Simulation summary

vdW-DF-cx gives KFeO$_2$ in No. 122 a calculated largest gap near E$_F$ of 1.450 eV and a calculated energy of the lowest unoccupied state relative to the highest occupied state of 1.450 eV.

GFN1-xTB (tight binding) predicts that Se-site Te (site 1 of 6) in a sheet of ordered W$_{0.2}$Mo$_{0.8}$S$_{0.8}$Se$_{1.2}$ (1/12 substitution) has a calculated largest gap near E$_F$ of 1.444 eV and a calculated energy of the lowest unoccupied state relative to the highest occupied state of 1.444 eV.

HSE06 hybrid DFT gives Li$_6$PO$_5$Br in No. 216 a calculated largest gap near E$_F$ of 7.064 eV and a calculated energy of the lowest unoccupied state relative to the highest occupied state of 7.064 eV.

AK13 gives Ge substituting for Si (site 1 of 5) in Ti3Si5C8 in R3m (20% Ge) a calculated largest gap near E$_F$ of 1.413 eV and a calculated energy of the lowest unoccupied state relative to the highest occupied state of 1.413 eV.

HSE06 hybrid DFT predicts that Ru substituting for Li in Li2O in Fm-3m (1 in 32) has a calculated largest gap near E$_F$ of 2.993 eV, a calculated energy of the lowest unoccupied state relative to the highest occupied state of 2.993 eV and a M$_{tot}$ per cell of 3 μB. Measurements on undoped Li2O (Fm-3m) find a band gap of 8.0 eV (single crystal).

RS-DDH gives LiNiSO$_4$F in No. 2 a calculated largest gap near E$_F$ of 7.046 eV, a calculated energy of the lowest unoccupied state relative to the highest occupied state of 7.046 eV and a maximum spin magnetic moment on a single atom of 1.788 μB.

HSE06 hybrid DFT gives ZrSnS4 in P21 a calculated largest gap near E$_F$ of 1.541 eV and a calculated energy of the lowest unoccupied state relative to the highest occupied state of 1.541 eV.

HSE06 hybrid DFT predicts that Cu-site Te in chalcopyrite-type CuPN$_2$ (1/8 substitution) has a calculated largest gap near E$_F$ of 0.950 eV, a calculated energy of the lowest unoccupied state relative to the highest occupied state of 0.950 eV, a M$_{tot}$ per cell of 1 μB and a maximum spin magnetic moment on a single atom of 0.196 μB.

DFT (PBEsol) gives ordered Mg$_{0.2}$Cd$_{0.4}$Hg$_{0.4}$Te in No. 8 a calculated largest gap near E$_F$ of 0.338 eV and a calculated energy of the lowest unoccupied state relative to the highest occupied state of 0.338 eV.

HSE06 hybrid DFT gives N-site C (site 2 of 8) in ordered In$_{0.625}$Ga$_{0.25}$Al$_{0.125}$N in No. 156 (1/24 substitution) (remark: doubtful: the run may have ended in a false, metastable or unconverged electronic or spin state) a calculated largest gap near E$_F$ of 0.829 eV, a calculated energy of the lowest unoccupied state relative to the highest occupied state of 0.000 eV, a M$_{tot}$ per cell of 0.000 μB and a maximum spin magnetic moment on a single atom of 0.000 μB.

HSE06 hybrid DFT predicts that neutral interstitial Cu in Cd$_2$HgSe$_3$ in No. 8 (calculated in a cell of 30 atoms) has a calculated largest gap near E$_F$ of 0.703 eV and a calculated energy of the lowest unoccupied state relative to the highest occupied state of 0.000 eV.

DD-r2SCANH predicts that ordered Sn$_{0.75}$Ge$_{0.25}$S$_{0.75}$Se$_{1.25}$ in No. 6 has a calculated largest gap near E$_F$ of 1.220 eV and a calculated energy of the lowest unoccupied state relative to the highest occupied state of 1.220 eV.

HSE06 hybrid DFT predicts that Cs-site Rb in Cs$_2$Sb$_2$Al$_2$O$_7$ in No. 164 (1/6 substitution) has a calculated largest gap near E$_F$ of 4.717 eV and a calculated energy of the lowest unoccupied state relative to the highest occupied state of 4.717 eV.

HSE06 hybrid DFT gives Te-site Sb in ordered Cs$_{1.5}$Rb$_{0.5}$Te in No. 115 (1/8 substitution) (remark: doubtful) a calculated largest gap near E$_F$ of 1.004 eV.

vdW-DF3-opt2 predicts that neutral Te on the Zn site in BeCdZnTe$_3$ in No. 156 (calculated in a cell of 24 atoms) has a calculated largest gap near E$_F$ of 0.678 eV and a calculated energy of the lowest unoccupied state relative to the highest occupied state of 0.678 eV.

HSE06 hybrid DFT gives Si$_{13}$C in No. 44 a calculated largest gap near E$_F$ of 0.469 eV and a calculated energy of the lowest unoccupied state relative to the highest occupied state of 0.469 eV.